First-principles data

1. spinel CdAl2S4 (Fd-3m), As substituting for S, 12.5% As: DFT (LDA) (remark: doubtful) M$_{tot}$ per cell 0.145 μB, largest single-site spin moment (m$_{max}$) 0.031 μB
2. cotunnite-type calcium hydride, La replacing Ca (LaCa), 1 out of 8: revTPSS (remark: doubtful) M$_{tot}$ per cell 0.473 μB, largest single-site spin moment (m$_{max}$) 0.088 μB
3. O3-NaCoO2 (R-3m), neutral Co vacancy, 28-atom cell: DFT-r2SCAN M$_{tot}$ per cell 3 μB, largest single-site spin moment (m$_{max}$) 0.352 μB
4. boron nitride (#36), neutral B vacancy (VB), 32-atom simulation cell, +1% equibiaxial strain parallel to (11$\bar{2}$0): DFT (LDA) M$_{tot}$ per cell 2.969 μB, largest single-site spin moment (m$_{max}$) 0.341 μB
5. Bi2AlFeO6 (R3), Sc substituting for Fe, 1 in 4: DFT-PBEsol (remark: not the ground state) M$_{tot}$ per cell 15 μB, largest single-site spin moment (m$_{max}$) 3.944 μB
6. ScAlO3 (R32), Ti substituting for Sc, 1 in 8: AM05 M$_{tot}$ per cell 1 μB, largest single-site spin moment (m$_{max}$) 0.689 μB
7. InAl$_4$P$_3$As$_2$ (#160), neutral Al on the P site (AlP) (next to 3 Al and 1 In), 40-atom host supercell: AM05 (remark: doubtful) M$_{tot}$ per cell 0.217 μB, largest single-site spin moment (m$_{max}$) 0.052 μB
8. HfZr3O8 (Pmm2), neutral Cu interstitial, 24-atom cell: WC M$_{tot}$ per cell 0.998 μB, largest single-site spin moment (m$_{max}$) 0.114 μB
9. tantalum(V) oxide (#65), N replacing O (NO) (site 2 of 3), 20% N doping: MS2 M$_{tot}$ per cell 1 μB, largest single-site spin moment (m$_{max}$) 0.253 μB
10. Sc2GaAlO6 (R3), Si substituting for Ga, 1 in 4: DFT-r2SCAN M$_{tot}$ per cell 0.999 μB, largest single-site spin moment (m$_{max}$) 0.079 μB
11. cubic SrTiO3 (Pm-3m), neutral Sr-on-Ti antisite, 35-atom cell: DFT-PBE (remark: doubtful) M$_{tot}$ per cell 1.997 μB
12. TaNbO$_5$ (#10), H replacing O (HO) (site 6 of 6), 5% H doping: DFT-PBE (remark: doubtful) M$_{tot}$ per cell 0.112 μB, largest single-site spin moment (m$_{max}$) 0.020 μB
13. monoclinic indium niobate, neutral In on the Nb site (InNb), 24-atom host supercell: mBJ M$_{tot}$ per cell 2 μB, largest single-site spin moment (m$_{max}$) 0.774 μB
14. fergusonite yttrium niobate, neutral Y vacancy (VY), 24-atom host supercell: DFT-PBEsol M$_{tot}$ per cell 2.999 μB, largest single-site spin moment (m$_{max}$) 0.534 μB
15. WMoSe$_3$Te (#156), Br replacing Se (BrSe) (site 1 of 3), 1 out of 12: DFT-PBE (remark: doubtful) M$_{tot}$ per cell 0.125 μB, largest single-site spin moment (m$_{max}$) 0.044 μB
16. MoSe2, Fe substituting for Mo in a sheet, 25% Fe: DFT-HSE06 M$_{tot}$ per cell 2 μB, largest single-site spin moment (m$_{max}$) 3.220 μB
17. α-germanium(IV) nitride, O replacing N (ON) (site 2 of 4), 1 out of 16: mBJ (remark: doubtful) M$_{tot}$ per cell 0.337 μB, largest single-site spin moment (m$_{max}$) 0.046 μB
18. VMoSTe$_3$ (#156), I replacing Te (I$_{\mathrm{Te}}$) (site 2 of 3), 1 out of 12: HSEsol M$_{tot}$ per cell 5.403 μB, largest single-site spin moment (m$_{max}$) 1.785 μB
19. beta-silicon nitride, neutral Si vacancy (VSi), 28-atom host supercell: r2SCAN+D4 M$_{tot}$ per cell 4 μB, largest single-site spin moment (m$_{max}$) 0.695 μB
20. InAlSb$_2$ (#160), Pb replacing Al (PbAl), 1 out of 7: DFT-r2SCAN (remark: doubtful) M$_{tot}$ per cell 0.248 μB, largest single-site spin moment (m$_{max}$) 0.020 μB
21. InGa$_5$N$_6$ (#6), neutral Ga vacancy (VGa) (site 2 of 5), 24-atom host supercell: DFT (LDA) M$_{tot}$ per cell 2.996 μB, largest single-site spin moment (m$_{max}$) 0.262 μB
22. Hf$_3$ZrO$_8$ (#115), neutral Zr vacancy (VZr), 48-atom host supercell: DFT-PBEsol (remark: doubtful) M$_{tot}$ per cell 0.009 μB, largest single-site spin moment (m$_{max}$) 0.002 μB
23. TiVO$_3$ (#148), Mn replacing vanadium (Mn$_{\mathrm{V}}$), 1 out of 8: DFT-PBEsol M$_{tot}$ per cell 2 μB, largest single-site spin moment (m$_{max}$) 3.717 μB
24. epsilon-indium monoselenide (#187), neutral Se on the In site (SeIn) (site 2 of 2), 32-atom simulation cell, +2% equibiaxial strain parallel to (0001): PBEsol+D3 (remark: doubtful: the moment doesn't fit the electron count, so bands are partly filled on this k-mesh) M$_{tot}$ per cell 0.584 μB, largest single-site spin moment (m$_{max}$) 0.273 μB